Simulation summary

Q: What does PBE0-D3(BJ) give for the gas-phase reaction BiMe2(NHMe) → BiMe2 + NHMe (remark: not checked against measurements)?
A: The reaction enthalpy for bond cleavage at 298 K is 195.6 kJ mol⁻¹ and the ΔS(298 K, 1 bar) for the reaction is 169 J/(mol K).

Q: What does transition-state theory on ωB97M(2)//PBE0-D3(BJ) give for the gas-phase reaction HfCl3(O2CH) → HfHCl3 + CO2 (remark: not checked against measurements; the saddle lies below the separated products)?
A: The log10(k∞/s⁻¹) at 200 °C is -6.6, the log10(k∞/s⁻¹) at 300 °C is -3.2 and the log10(k∞/s⁻¹) at 400 °C is -0.7.

Q: What does r2SCAN+rVV10 give for antipolar orthorhombic ZrO2 (space group Pbca) in which yttrium and silicon substitute for 6.25% and 3.12% of the cations, respectively, and 1.56% of the oxygen sites are left empty to compensate (fully relaxed, single Zr29Y2SiO63 SQS)?
A: The effective coordination number around Y is 6.8, the average bond length of Y is 2.274 angstrom, the effective coordination number around Zr is 6.7, the average bond length of Zr is 2.143 angstrom, the effective coordination number around Si is 4.0 and the average bond length of Si is 1.683 angstrom.

Task: estimate the harmonic transition-state theory on optB88-vdW//rev-vdW-DF2 result for the reaction NbH3(cyclo[CCHCHCHCH])(Cp)* → NbH3(Cp)* + cyclo[CCHCHCHCH]* on Si-terminated NbSi2(10-12) (remark: the same calculation in rev-vdW-DF2 missed its lab check on barriers).
Answer: log10 of the forward rate constant in s⁻¹ at 200 °C 2.1, log10 of the forward rate constant in s⁻¹ at 300 °C 4.2 and log10 of the forward rate constant in s⁻¹ at 400 °C 5.7

Task: estimate the ωB97M-V//r2SCAN+rVV10 result for H2 adsorbed on amorphous TiO2 with 4.1 OH per nm², carrying the product of Mo(CO)6 → Mo(CO)5* + CO (1.46 nm² cell) (remark: not checked against measurements; one patch of a glass that a learned potential made).
Answer: ΔE_ads for the molecularly adsorbed state (negative = stable) -0.08 eV

Task: estimate the RPBE//r2SCAN+rVV10 result for the etch step F2(g) → F (on a further Si and a further Si) + F (on the site's own Si), with the surface's Si-Si and Si-Si parted (the first reaction of F2 near the Si-Si dimer bond of (*O)(*Si)(*SiH)SiH; O inserted in one of its back bonds) on Si(100)-(2×1) passivated with one H per dimer atom (two per dimer) (1.18 nm^2 surface supercell) (remark: not checked against measurements).
Answer: energy change from the separated reactants to the product -5.28 eV

Q: What does harmonic transition-state theory on optB88-vdW//rev-vdW-DF2 give for bond scission in Mo(NH2)Cl2* to give MoCl2* and NH2* on a β-Mo2N(001) slab terminated by Mo and N atoms (remark: the same calculation in rev-vdW-DF2 missed its lab check on barriers)?
A: The log10 of the forward rate constant in s⁻¹ at 200 °C is 5.8, the log10 of the forward rate constant in s⁻¹ at 300 °C is 7.1, the log10 of the forward rate constant in s⁻¹ at 400 °C is 8.0 and the base-10 logarithm of the per-site reverse rate constant in s⁻¹ at 300 °C and unit coverages is 8.5.

Q: What does CCSD(T)//PBE0-D3(BJ) give for the gas-phase reaction SiCl2(OH)2 → SiCl2(OH) + OH (remark: not checked against measurements)?
A: The reaction enthalpy for bond cleavage at 298 K is 554.3 kJ mol⁻¹.

Q: What does HSE06-D3(BJ)//r2SCAN+rVV10 give for the reaction O-H* + Ru(PhEt)(Et-chd) → O-Ru(PhEt)(Et-chd·H)* (Ru(PhEt)(Et-chd) = (1-ethyl-1,4-cyclohexadiene)(ethylbenzene)ruthenium) at a full inhibitor layer of (dimethylamino)trimethylsilane (bound by SiMe3(NMe2) + H* → SiC3H9* + C2H7N; 0.7 per nm²) on methylated amorphous SiO2 (a model of SiOCH), with 2.8 Si-CH3 and 1.4 OH per nm² (1.45 nm² cell) (remark: not checked against measurements; a spectator ligand has slipped on or left its metal; crowded by its periodic images; one patch of a glass that a learned potential made; the slab may have a lower form)?
A: The transition-state energy relative to the adsorbed state is 2.29 eV.

Q: What does LAK on r2SCAN geometries give for SiGe:In (F-43m, N_In = 3.7×10²⁰ cm⁻³, 1.56% of Si sites) (ordered alloy, periodically repeated neutral dopants, lattice constants fixed at the undoped r2SCAN values, no SOC) (remark: not checked against measurements)?
A: The VBM energy of the doped crystal relative to the pristine VBM, after alignment at the host cores is 0.132 eV, the Bloch spectral weight of the VB edge is 83 %, the In share of the VB edge is 5.5 %, the conduction-band shift ΔE_c relative to the undoped crystal, aligned at the host cores is 0.025 eV, the unfolded weight at the conduction band edge E_c is 99 % and the fraction of the conduction band edge state on indium is 0.5 %.

Task: estimate the PBE0-D3(BJ)//ωB97X-D3(BJ) result for the gas-phase bond fission of ZrI2 yielding ZrI + I (remark: not checked against measurements; a ground state's spin is unsure).
Answer: ΔE_diss(0 K) 3.83 eV

Task: estimate the scalar-relativistic MP2 result for an isolated pair of neutral Cl and Ca atoms (lowest electronic state found, spin-unrestricted) (remark: unlike r2SCAN's).
Answer: N_α − N_β at R = 0.8 Å 1 and N_α − N_β at R = 1 Å 1